First-principles data

At the r2SCAN level, the (100) surface of GaBi2 (I4/mmm) (9.3 Å film) shows a surface energy of 0.4 J m-2.
According to HSE06, a neutral Bi vacancy in Na2BiSbTe4 (P2/m) (32-atom cell) has a calculated largest energy gap near the Fermi level of 1.308 eV and a calculated E_gap (HOMO-LUMO) of 0.000 eV.
According to HSE06, S4 Te3 Zn7 (R3m) has a calculated largest energy gap near the Fermi level of 1.147 eV and a calculated E_gap (HOMO-LUMO) of 1.147 eV.
At the r2SCAN level, Al1 Na1 Se2 (I-42d) shows a ΘD (elastic) of 204.5 K.
At the HSE06 level, V_{Mo}^{0} in Chevrel-phase Mo6BiSe8 (30-site supercell) shows a density of states within about 0.4 eV of the Fermi energy of 0.210 states/eV per atom.
According to HSE06+D3, a sheet of Al1 Na1 P2 Se6 (C2) (1 ML) has a calculated minimum direct energy gap of 3.255 eV.
According to N12-SX, triclinic La2W2O9 has a calculated largest energy gap near the Fermi level of 4.816 eV and a calculated E_gap (HOMO-LUMO) of 4.816 eV.
According to PBEsol, Ag1 In1 Mg14 (P4/mmm) has a density of states within about 0.4 eV of the Fermi energy of 0.418 states/eV per atom.